According to DFT-r2SCAN, bridgmanite (MgSiO₃) (No. 62) has an energy gain upon hole self-trapping of 0.85 eV and a STH level depth of 2.35 eV. At the HSE06+D3 level, BiI₃ (No. 162) shows a net magnetization of 0.00 Bohr magnetons per atom. At the r²SCAN+rVV10 level, a (001)-oriented surface of YPS₄ (No. 2) shows an ionization energy of 6.80 eV. At the DFT-r2SCAN level, LuOsSi (No. 62) shows an E_form of -0.77 eV per atom. At the DFT code (r²SCAN) level, WS₂ containing 10^20.6 Nb atoms/cm³, grown at 900 °C and anion richness 0.8 (0 = anion-poor, 1 = anion-rich) (remark: an upper limit) shows a compensating charge density (log10 of the value in cm⁻³) of 12. At the r²SCAN+D4 level, Lu2HfO4I2 (I4/mmm) shows a volume per atom of 18.4 Å3/atom. At the BEEF-vdW level, BiZr₂F₁₁ (No. 32) shows a net magnetization of 0.00 Bohr magnetons per atom. According to DFT-PBE, Th₃CN₂ (No. 164) has an E_form of -1.14 eV per atom. At the DFT-HSE06 level, B₂PN (No. 156) shows a theoretical minimum direct energy gap of 1.86 eV. According to DFT-r2SCAN, HfZrO₂ (No. 157) has a density ρ of 9.90 g cm⁻³, an energy relative to competing phases of 37 meV per atom, a cohesive energy of 7.28 eV per atom and a density of states at the Fermi energy of 0.01 per eV per atom. At the the study of a defect (r²SCAN+rVV10, against HSE06's band edges) level, a P_{S} center in Y₂TeS₂ (No. 15) shows a defect formation energy E_f (EF at midgap, most favorable chemical potentials) of 1.02 eV. At the DFT-r2SCAN level, KLuO₂ (No. 166) shows a static permittivity εs in the screened Coulomb potential of a point charge of 13.3. According to r²SCAN+U, K₃CoO₄ (No. 121) has a net magnetization of 0.00 Bohr magnetons per atom. According to DFT-r2SCAN, Ni₃RhGa₃Ge (No. 146) has an E_form of -0.43 eV per atom. At the DFT-r2SCAN level, CaMg₂Pt (No. 63) shows an E_form of -0.68 eV per atom. At the DFT-r2SCAN level, Sc₂TeO₆ (No. 150) shows an E_form of -2.70 eV per atom. At the r²SCAN+U level, Sr2MnFeO6 (P4/mmm) shows a largest site-resolved magnetic moment of 3.48 Bohr magnetons, a magnetic polarization J of 0.74 T, a magnitude of the spin polarization at the Fermi level of 6 % and an energy of the lowest non-ferromagnetic order relative to the ferromagnetic state of 8 meV per magnetic atom. At the DFT-PBE level, Ru Σ7(213̄0) grain boundary with B and Hf solutes shows a work of separation W_sep of 4.92 J m⁻², a grain-boundary segregation energy E_seg of -1.77 eV per solute, an embrittling potency of -0.025 eV per solute and a segregation energy E_seg of the most weakly bound solute atom of -1.51 eV. According to r²SCAN+U, ZnCo2O4 (Fd-3m) has a density ρ of 6.25 g cm⁻³ and an energy relative to competing phases of -47 meV per atom. According to DD-r²SCANH with spin-orbit coupling, Sr₂AlNbO₆ (No. 166) has a smallest vertical gap relative to the band gap Eg, both from DD-r2SCANH of 0.00 eV. According to DFT-r2SCAN, Ti₂Ta₂Al₂C₅ (No. 166) has a theoretical E_gap of 0.00 eV. At the DFT code (PBEsol) level, HfO2: monoclinic HfO2 with 2 N and 1 Si added, and 1 Hf and 1 O removed, structure b3cdc1 shows a net change in energy since the start of -1.14 eV. At the DFT-r2SCAN level, Ba₃Sc₄Sn₄ (No. 139) shows a net magnetization of 0.00 Bohr magnetons per atom. According to PBE-D3(BJ), LAU-framework SiO₂ at a temperature of 205 K and a pressure of 2 bar has an E − E_quartz of 11.5 kJ/mol per T. According to VASP (PBE, half hole), the CH₂-bridged silicon dimer terminated by HO (left) and CN (right) at a strain of −1% has a N 1s BE shift of -0.69 eV, a left-atom Si 2p core level shift of 0.80 eV and a Si 2p CLS (right atom) of 0.97 eV. At the r²SCAN+rVV10 level, Pb2Bi2O2S3 (C2/m) shows an E_form of -0.89 eV per atom. According to DFT-r2SCAN, GaAs: the GaAs(110) surface with 1 O, 1 S and 2 H added, structure b249b5 has a net change in energy since the start of -0.73 eV. At the DFT-r2SCAN level, Si: the Si(001) surface with 1 F, 1 Ge and 1 H added, and 1 Si removed, structure a2f45d shows a net change in energy since the start of -4.48 eV. At the DFT-PBEsol level, LiLaSn (No. 62) shows a net magnetization of 0.00 Bohr magnetons per atom. At the DFT-r2SCAN level, TiFeCo (No. 74) shows a density ρ of 6.96 g cm⁻³, an energy relative to competing phases of 69 meV per atom, a cohesive energy of 4.93 eV per atom and a density of states at the Fermi energy of 0.92 per eV per atom. At the DFT-r2SCAN level, LiScO₂ (No. 141) shows a volume per atom of 10.1 Å3/atom. At the HSE (25% exact exchange in Si, 33% in Ge) defect energies with mass action level, germanium (dopant: gallium, concentration: 10^20.22 atoms/cm³, growth temperature: 800 °C) shows a log10 of the free hole concentration p in cm⁻³ of 20.22 and a supersaturation of the dopant of -0.303 eV.